Simulation summary

1. Be3AlN3 (space group P63/mmc), interstitial H: r2SCAN meta-GGA change of the cell's net moment with one H atom added 1 μB
2. Er₄SbAs₃ (space group Pm3̄m, no. 221), interstitial H atom: r2SCAN+rVV10 (remark: 4f moments left out) change of the cell's net moment with one H atom added 0.00 μB
3. Li₃Ca₃Nd₃Mg₁₇Zn₃ (space group R3m, no. 160), interstitial H atom: r2SCAN meta-GGA (remark: 4f moments left out) change of the cell's net moment with one H atom added -0.39 μB
4. Ni₄GeAs₃ (space group P6₃/mmc, no. 194), interstitial H atom: r2SCAN meta-GGA change of the cell's net moment with one H atom added 0.00 μB
5. Er₆Mg₂₃ intermetallic (space group Fm3̄m, no. 225), interstitial H atom: r2SCAN meta-GGA (remark: 4f moments left out) change of the cell's net moment with one H atom added 0.00 μB
6. PdBe₄Zn intermetallic (space group Pmma, no. 51), interstitial H atom: r2SCAN meta-GGA change of the cell's net moment with one H atom added 0.00 μB
7. PrNiB (praseodymium nickel boride) (space group P4/nmm, no. 129), interstitial H atom: r2SCAN meta-GGA (remark: 4f moments left out) change of the cell's net moment with one H atom added 0.38 μB
8. Bi4As3Te (space group Pm), interstitial H: r2SCAN+rVV10 change of the cell's net moment with one H atom added 0.00 μB
9. BaBi₃ intermetallic (space group Pm3̄m, no. 221), interstitial H atom: r2SCAN meta-GGA change of the cell's net moment with one H atom added 0.00 μB
10. Fe₃Sn intermetallic (space group Pm3̄m, no. 221), interstitial H atom: r2SCAN meta-GGA change of the cell's net moment with one H atom added 0.09 μB, net moment lost on adding one H atom -0.09 μB
11. Ca₆Cu₂₂Ga intermetallic (space group Fm3̄m, no. 225), interstitial H atom: r2SCAN meta-GGA change of the cell's net moment with one H atom added 0.00 μB
12. Ca₃Ag₂Ga₉ intermetallic (space group Immm, no. 71), interstitial H atom: OFR2 change of the cell's net moment with one H atom added 0.00 μB
13. L21 Co₂FeGa, interstitial H atom: r2SCAN meta-GGA change of the cell's net moment with one H atom added 0.45 μB
14. Sc₄SbAs₃ (space group Pm3̄m, no. 221), interstitial H atom: r2SCAN+rVV10 change of the cell's net moment with one H atom added 0.00 μB
15. FeNi₂Pd₃ intermetallic (space group Cmmm, no. 65), interstitial H atom: r2SCAN meta-GGA change of the cell's net moment with one H atom added -0.36 μB, net moment lost on adding one H atom 0.36 μB
16. CoNi₂ intermetallic (space group Immm, no. 71), interstitial H atom: r2SCAN meta-GGA change of the cell's net moment with one H atom added -0.23 μB, net moment lost on adding one H atom 0.23 μB
17. CaGa₄ intermetallic (space group I4/mmm, no. 139), interstitial H atom: r2SCAN meta-GGA change of the cell's net moment with one H atom added 0.00 μB
18. WMo2GeSi5 (space group Cmmm), interstitial H: r2SCAN meta-GGA change of the cell's net moment with one H atom added 0.00 μB
19. Mn3Co20B6 (space group Fm-3m), interstitial H: r2SCAN meta-GGA change of the cell's net moment with one H atom added -0.34 μB, net moment lost on adding one H atom 0.34 μB
20. NaAu₄In₂ intermetallic (space group I4/mmm, no. 139), interstitial H atom: MS2 change of the cell's net moment with one H atom added 0.00 μB
21. TaIrGe (tantalum iridium germanide) (space group Pnma, no. 62), interstitial H atom: r2SCAN meta-GGA change of the cell's net moment with one H atom added 0.00 μB
22. NiP₂ (nickel diphosphide) (space group Pnnm, no. 58), interstitial H atom: r2SCAN meta-GGA change of the cell's net moment with one H atom added 0.00 μB
23. HfMo₇N₁₂ (hafnium molybdenum nitride) (space group Cm, no. 8), interstitial H atom: r2SCAN meta-GGA change of the cell's net moment with one H atom added 0.00 μB
24. InZr₄N₄ (indium zirconium nitride) (space group I4/mmm, no. 139), interstitial H atom: r2SCAN meta-GGA change of the cell's net moment with one H atom added 0.00 μB
25. MgHfN2 (space group I41/amd), interstitial H: r2SCAN meta-GGA change of the cell's net moment with one H atom added 0.00 μB
26. RuGe₂ (ruthenium germanide) (space group C2/m, no. 12), interstitial H atom: r2SCAN meta-GGA change of the cell's net moment with one H atom added 0.00 μB
27. TiVC2 (space group I41/amd), interstitial H: r2SCAN meta-GGA change of the cell's net moment with one H atom added 0.00 μB
28. Ni₂GaSi₃ (nickel gallium silicide) (space group C222₁, no. 20), interstitial H atom: r2SCAN meta-GGA change of the cell's net moment with one H atom added 0.00 μB
29. orthorhombic PtSi (space group Pnma), interstitial H: revTPSS change of the cell's net moment with one H atom added 0.00 μB
30. NbCoSn half-Heusler, interstitial H atom: r2SCAN meta-GGA change of the cell's net moment with one H atom added 0.00 μB
31. Pd₃CuIn₄ intermetallic (space group Im3̄m, no. 229), interstitial H atom: r2SCAN+rVV10 change of the cell's net moment with one H atom added 0.00 μB
32. Ta₃CrC₄ (tantalum chromium carbide) (space group Pm3̄m, no. 221), interstitial H atom: r2SCAN meta-GGA change of the cell's net moment with one H atom added -0.15 μB